ZnMgO2 (P3m1), P3m1 ordered phase, 50% dissimilar pairs; DFT (PBE); relative energy vs. the P3m1 ordering with 17% heteroatomic pairs -5.875 meV per atom
AlGa2N3 (P3m1), P3m1 ordered phase, 33% dissimilar pairs; PET-OMAD-S (machine-learned potential); relative energy vs. the P3m1 ordering with 17% heteroatomic pairs -0.153 meV per atom
ZnMg2O3 (P3m1), P3m1 ordered phase, 33% dissimilar pairs; BLYP (remark: doubtful: it includes the strain energy of another functional's geometry); relative energy vs. the P3m1 ordering with 17% heteroatomic pairs -3.070 meV per atom
InAlP2 (P3m1), P3m1 order with 33% unlike pairs; PBEsol+SOC (remark: doubtful: it includes the strain energy of another functional's geometry); relative energy vs. the P3m1 ordering with 17% heteroatomic pairs -1.788 meV per atom
Zn2MgO3 (P3m1), P3m1 ordered phase, 33% dissimilar pairs; BLYP; relative energy vs. the P3m1 ordering with 17% heteroatomic pairs -2.739 meV per atom
AlGa2Sb3 (P63mc); LAK (remark: doubtful: it includes the strain energy of another functional's geometry); relative energy vs. the P3m1 ordering with 17% heteroatomic pairs 0.572 meV per atom
Ga2PAs (P3m1), P3m1 ordered phase, 33% dissimilar pairs; DFT-LDA; relative energy vs. the P3m1 ordering with 17% heteroatomic pairs 0.127 meV per atom
SnSiGe2 (R3m); SevenNet-0 (machine-learned potential); relative energy vs. the P3m1 ordering with 17% heteroatomic pairs 3.321 meV per atom
CuPt-ordered In2PAs; r²SCAN+rVV10 (remark: doubtful: it includes the strain energy of another functional's geometry); relative energy vs. the P3m1 ordering with 17% heteroatomic pairs 0.313 meV per atom
Al2GaN3 (P63mc); DFT-LDA; relative energy vs. the P3m1 ordering with 17% heteroatomic pairs 1.083 meV per atom
In4Se3S (P-6m2); r²SCAN+D4 (remark: doubtful: it includes the strain energy of another functional's geometry); relative energy vs. the P3m1 ordering with 17% heteroatomic pairs 0.186 meV per atom
AlGaN2 (P3m1), P3m1 ordered phase, 50% dissimilar pairs; PET-OMat-S (machine-learned potential); relative energy vs. the P3m1 ordering with 17% heteroatomic pairs 1.064 meV per atom
AlGa2As3 (P63mc); GFN1-xTB (tight binding); relative energy vs. the P3m1 ordering with 17% heteroatomic pairs -8.474 meV per atom
Al2AsP (R3m); GFN1-xTB (tight binding); relative energy vs. the P3m1 ordering with 17% heteroatomic pairs -11.42 meV per atom
Ga3PAs2 (P63mc); revPBE; relative energy vs. the P3m1 ordering with 17% heteroatomic pairs 0.235 meV per atom